According to PBE0-D3(BJ), gaseous Te(NEt2)2 has a distance from the central Te to the ligand N atom of 2.021 Å, an IAO charge on the central Te of 0.57 e and a Bader charge of the central Te atom of 0.88 e.
According to ωB97X-D3(BJ), gaseous Te(NMe2)⁺ (singlet, cation of: (dimethylamido)tellurium) has a R_Te–N of 1.896 Å.
At the ωB97X-D3(BJ) level, gaseous Te(NMe2) (name: (dimethylamido)tellurium) shows a R_Te–N of 1.963 Å.